DFT results

[r2SCAN+rVV10] RbSiN₂H [No. 64]: density = 3.50 g/cm³, energy above competing phases = 26 meV/atom, cohesive energy = 4.31 eV/atom
[r²SCAN] CaTm₄Pd₂Pb [No. 140]: density = 9.42 g/cm³, energy above competing phases = 81 meV/atom, states at Fermi level = 0.99 per eV per atom
[r²SCAN] ZrNbSb [No. 139]: density = 7.99 g/cm³, energy above competing phases = -10 meV/atom, cohesive energy = 5.52 eV/atom, states at Fermi level = 0.58 per eV per atom
[r²SCAN] ZnSnF₆ [No. 148]: density = 4.66 g/cm³, energy above competing phases = -78 meV/atom, cohesive energy = 3.94 eV/atom
[r²SCAN] Mg4O3Cl2 [P-3m1]: density = 3.05 g/cm³, cohesive energy = 4.53 eV/atom
[optB86b-vdW] CsSb₄O₆Cl [No. 191]: density = 4.52 g/cm³, energy above competing phases = 73 meV/atom
[GGA-PBE] RbIrSn₄ [No. 140]: density = 6.62 g/cm³, energy above competing phases = 10 meV/atom, cohesive energy = 3.69 eV/atom, states at Fermi level = 0.17 per eV per atom
[r2SCAN+rVV10] LiMnO₄ [No. 63]: density = 3.04 g/cm³, energy above competing phases = 151 meV/atom, cohesive energy = 4.28 eV/atom
[r2SCAN+rVV10] CaThIr [No. 63]: density = 8.65 g/cm³, energy above competing phases = 28 meV/atom, cohesive energy = 6.06 eV/atom, states at Fermi level = 0.77 per eV per atom
[r2SCAN+rVV10] HfPd [Pmma]: density = 13.19 g/cm³, energy above competing phases = 62 meV/atom, cohesive energy = 6.19 eV/atom, states at Fermi level = 0.77 per eV per atom
[r2SCAN+rVV10] Cs2KHF2 [I4/mmm]: density = 3.80 g/cm³, energy above competing phases = 26 meV/atom, cohesive energy = 3.13 eV/atom
[r²SCAN] ZnAlF5 [C2/c]: density = 3.90 g/cm³, cohesive energy = 4.63 eV/atom
[r²SCAN] CsNb2S4 [P-6m2]: density = 4.27 g/cm³, energy above competing phases = 12 meV/atom, cohesive energy = 5.07 eV/atom, states at Fermi level = 0.26 per eV per atom
[GGA-PBEsol] CaCo₂O₄ [No. 11]: density = 5.01 g/cm³
[GGA-PBE] Ba₂Pt [No. 63]: density = 6.32 g/cm³, energy above competing phases = 90 meV/atom, cohesive energy = 3.63 eV/atom, states at Fermi level = 0.44 per eV per atom
[r2SCAN+rVV10] CaAu2 [I4/mmm]: density = 11.50 g/cm³, cohesive energy = 3.96 eV/atom, states at Fermi level = 0.346 per eV per atom
[r²SCAN] ScBH [No. 166]: density = 3.34 g/cm³, energy above competing phases = 56 meV/atom, cohesive energy = 4.95 eV/atom, states at Fermi level = 0.28 per eV per atom
[r2SCAN+rVV10] Ba₂SiSe₄ [No. 62]: density = 4.97 g/cm³, energy above competing phases = 23 meV/atom, cohesive energy = 4.56 eV/atom; vs experimental value: Ba2SiSe4 (monoclinic, P21/m): density = 4.9 g/cm³ (calculated from X-ray cell)
[LDA] TiNb3S6 [P6322]: density = 5.06 g/cm³, states at Fermi level = 0.41 per eV per atom
[r²SCAN] PrSmThAl4 [Pmmn]: density = 5.78 g/cm³, energy above competing phases = 24 meV/atom, states at Fermi level = 0.53 per eV per atom
[r2SCAN+rVV10] ThPt₅ [No. 191]: density = 18.33 g/cm³, energy above competing phases = -35 meV/atom, cohesive energy = 7.01 eV/atom, states at Fermi level = 0.76 per eV per atom
[r²SCAN] Hf₂Au [No. 139]: density = 15.11 g/cm³, energy above competing phases = -70 meV/atom, cohesive energy = 5.84 eV/atom, states at Fermi level = 0.28 per eV per atom
[r²SCAN] M'-type YTaO₄: density = 7.53 g/cm³, energy above competing phases = -67 meV/atom, cohesive energy = 7.47 eV/atom; vs experimental value: YTaO4 (M' monoclinic, P2/c): density = 7.55 g/cm³ (lightly doped phosphor)
[r2SCAN+rVV10] LaScSe₃ [No. 62], NM calculation: density = 5.46 g/cm³, cohesive energy = 5.50 eV/atom